Computed values

TaNO in C2/m, (001) surface, 6.4 Å film
functional: PBEsol
mean nearest-neighbour distance: 1.932 angstrom
distance between the top and bottom atomic planes of the slab: 4.715 angstrom
min. internuclear distance: 1.870 angstrom

anti-rutile dititanium nitride, neutral N vacancy, 24-atom cell, Ti-rich
functional: revPBE
remark: doubtful: it includes the strain energy of another functional's geometry
formation enthalpy: 0.24 eV

Ga2SeS in P-6m2, Ge substituting for Ga (next to 1 Ga and 3 S), 1 in 16
functional: PBE+D3
remark: doubtful: it includes the strain energy of another functional's geometry
substitution energy: 1.66 eV

ordered In0.6Ga0.4N in Cm, Pb substituting for In (site 1 of 3), 1 in 9
functional: PBEsol
lattice parameter along the a axis: 11.33 angstrom
unit-cell edge length b: 3.387 angstrom
unit cell dimension c: 8.350 angstrom
average distance from the impurity site to the 4 nearest atoms: 2.229 angstrom
relative change in volume per atom: 1.514 %

w-boron nitride, (10-10) face, 4.4 Å film
functional: revPBE
remark: doubtful: it includes the strain energy of another functional's geometry
surface energy σ: -0.67 J m⁻²

Pt8In2As in P4/mmm, Sn substituting for In, 1 in 8
functional: r2SCAN
substitution energy: 0.15 eV

half-Heusler LuPtBi, neutral Lu vacancy, 24-atom cell, from the pure elements
functional: LDA
formation enthalpy: 3.89 eV

NaAgCl2 in P4/mmm, (110) face, 8.3 Å film
functional: PBEsol
IP: 5.05 eV

ordered Zr0.25Ti0.75O2 in Pm, neutral O vacancy (site 3 of 8), 24-atom cell, from the pure elements
functional: SevenNet-l3i5 (machine-learned potential)
formation enthalpy: 5.85 eV

fcc nickel, (001) face, 21.1 Å film
functional: r2SCAN
surface energy σ: 2.55 J m⁻²
expt.: Ni (Fm-3m): mean surface energy 1.9 J/m² (at high temperature, weighted wire creep)

MnCoSi in Pnma
functional: PBEsol
net magnetic moment μ: 1.10 μB per atom

SrIn2As2 in P63/mmc, (11-20) surface, 6.5 Å film
functional: PBE
mean nearest-neighbour distance: 2.734 angstrom
distance between the top and bottom atomic planes of the slab: 4.509 angstrom
min. internuclear distance: 2.583 angstrom

SbGaSe2Te in C2/m, two-dimensional crystal, 2 layers
functional: PBE+D3(BJ)
IP: 5.01 eV

ordered Sn0.75Ge0.25 in P3m1, (11-20) face, 9.1 Å film, hydrogen-capped
functional: PBE
electron affinity: 4.14 eV

Zr2N in P42/mnm, O substituting for N, 1 in 8
functional: r2SCAN
substitution energy: -1.72 eV

InGa2AlO6 in Cm, Zn substituting for Ga (4-fold site), 1 in 8
functional: r2SCAN
theoretical largest Eg near the Fermi energy: 2.336 eV
theoretical HOMO-LUMO gap: 0.000 eV